{"formula": "amorphous gallium zinc oxide with an atomic Ga:Zn ratio of 2:1", "case": "O atom (bonded to 2 Ga and 1 Zn; 2.87 Å from the defect) at an O vacancy holding one H (charge +1; as H on metal; the missing O was bonded to 2 Ga and 1 Zn; nearest metals Ga at 1.7 Å, Zn at 2.0 Å, Ga at 2.5 Å, Zn at 2.9 Å and Ga at 3.1 Å)", "xc": "DFT-r2SCAN", "remark": "not checked against measurements; a learned potential made the glass; includes a lasting rearrangement of the glass; without the cell's charged background, about 0.2 eV higher per unit of positive charge; with the core hole its sign may differ", "initial-state ΔBE(O 1s) vs. the O mean in the defect-free film [eV]": -0.36, "O 1s binding energy shift without final-state effects, relative to the same atom in the absence of the defect [eV]": -0.01}
{"formula": "amorphous In-Ga oxide (In:Ga = 1:2)", "case": "O atom (bonded to 3 Ga; 3.47 Å from the defect) at an O vacancy holding one H (charge +1; as H on metal; the missing O was bonded to 1 In and 3 Ga; nearest metals Ga at 1.9 Å, Ga at 1.9 Å, Ga at 2.4 Å, In at 2.7 Å and Ga at 3.2 Å)", "xc": "DFT-r2SCAN", "remark": "not checked against measurements; a learned potential made the glass; without the cell's charged background, about 0.2 eV higher per unit of positive charge; with the core hole its sign may differ", "initial-state ΔBE(O 1s) vs. the O mean in the defect-free film [eV]": 0.25, "O 1s binding energy shift without final-state effects, relative to the same atom in the absence of the defect [eV]": 0.03}
{"formula": "amorphous 1:4:1 indium-gallium-zinc oxide", "case": "O atom (neighbours Ga at 1.80 Å (which has 4 O), Zn at 1.89 Å (4 O), Zn at 1.95 Å (3 O); 2.41 Å from the defect) at an O vacancy holding one H (charge +1; as H on metal; the missing O was bonded to 1 In, 1 Ga and 1 Zn; nearest metals Ga at 2.1 Å, Zn at 2.1 Å, In at 2.7 Å, Ga at 2.7 Å and Zn at 3.1 Å)", "xc": "DFT-r2SCAN", "remark": "not checked against measurements; a learned potential made the glass; without the cell's charged background, about 0.2 eV higher per unit of positive charge; with the core hole its sign may differ", "initial-state ΔBE(O 1s) vs. the O mean in the defect-free film [eV]": -0.39, "O 1s binding energy shift without final-state effects, relative to the same atom in the absence of the defect [eV]": -0.73}
{"formula": "amorphous In-Ga-Zn oxide (In:Ga:Zn = 10:1:1)", "case": "O atom (of a hydroxyl; neighbours In at 2.16 Å (which has 6 O), In at 2.22 Å (5 O), In at 2.46 Å (6 O); H at 0.970 Å; 0.97 Å from the defect) at interstitial H (charge +1; as a hydroxyl; nearest metals In at 2.5 Å, In at 2.6 Å, In at 2.6 Å, In at 2.8 Å and In at 3.1 Å)", "xc": "DFT-r2SCAN", "remark": "not checked against measurements; a learned potential made the glass; includes a lasting rearrangement of the glass; without the cell's charged background, about 0.2 eV higher per unit of positive charge; with the core hole its sign may differ", "initial-state ΔBE(O 1s) vs. the O mean in the defect-free film [eV]": 0.85, "O 1s binding energy shift without final-state effects, relative to the same atom in the absence of the defect [eV]": 0.91}
{"formula": "amorphous InGaZnO4 with a low mass density of 5.53 g cm⁻³", "case": "O atom (bonded to 1 In, 2 Ga and 1 Zn; 2.90 Å from the defect) at interstitial H (charge +1; as a hydroxyl; nearest metals Ga at 2.3 Å, Zn at 2.4 Å, Zn at 2.5 Å, Zn at 2.5 Å and Ga at 2.9 Å)", "xc": "DFT-r2SCAN", "remark": "not checked against measurements; a learned potential made the glass; without the cell's charged background, about 0.2 eV higher per unit of positive charge; with the core hole its sign may differ", "initial-state ΔBE(O 1s) vs. the O mean in the defect-free film [eV]": 0.04, "O 1s binding energy shift without final-state effects, relative to the same atom in the absence of the defect [eV]": -0.11}
{"formula": "amorphous indium gallium oxide with an atomic In:Ga ratio of 1:5", "case": "O atom (bonded to 1 In and 2 Ga; 3.97 Å from the defect) at interstitial H (charge -1; as H on metal; nearest metals Ga at 1.7 Å, In at 1.8 Å, Ga at 2.3 Å, In at 2.8 Å and Ga at 3.6 Å)", "xc": "DFT-r2SCAN", "remark": "not checked against measurements; a learned potential made the glass; usually not the lowest form at this charge; without the cell's charged background, about 0.2 eV higher per unit of positive charge; with the core hole its sign may differ", "initial-state ΔBE(O 1s) vs. the O mean in the defect-free film [eV]": 0.55, "O 1s binding energy shift without final-state effects, relative to the same atom in the absence of the defect [eV]": -0.27}
{"formula": "amorphous In-Ga-Zn oxide (In:Ga:Zn = 1:3:6)", "case": "O atom (bonded to 1 In, 1 Ga and 2 Zn; 3.74 Å from the defect) at interstitial H (charge -1; as a hydroxyl; nearest metals Zn at 2.6 Å, Zn at 2.7 Å, Zn at 2.9 Å, Ga at 3.0 Å and In at 3.2 Å)", "xc": "DFT-r2SCAN", "remark": "not checked against measurements; a learned potential made the glass; it may ionize in a larger cell; metals trap two of the electrons, and in HSE06 such forms are almost never as stable as charge +1; without the cell's charged background, about 0.2 eV higher per unit of positive charge; with the core hole its sign may differ", "initial-state ΔBE(O 1s) vs. the O mean in the defect-free film [eV]": 0.11, "O 1s binding energy shift without final-state effects, relative to the same atom in the absence of the defect [eV]": 0.00}
{"formula": "amorphous indium zinc oxide with an atomic In:Zn ratio of 2:1", "case": "O atom (bonded to 4 Zn; 3.08 Å from the defect) at interstitial H (charge -1; as a hydroxyl; nearest metals Zn at 2.4 Å, Zn at 2.7 Å, Zn at 2.7 Å, In at 2.8 Å and In at 2.9 Å)", "xc": "DFT-r2SCAN", "remark": "not checked against measurements; a learned potential made the glass; it may ionize in a larger cell; metals trap two of the electrons, and in HSE06 such forms are almost never as stable as charge +1; includes a lasting rearrangement of the glass; without the cell's charged background, about 0.2 eV higher per unit of positive charge; with the core hole its sign may differ", "initial-state ΔBE(O 1s) vs. the O mean in the defect-free film [eV]": 0.04, "O 1s binding energy shift without final-state effects, relative to the same atom in the absence of the defect [eV]": 0.08}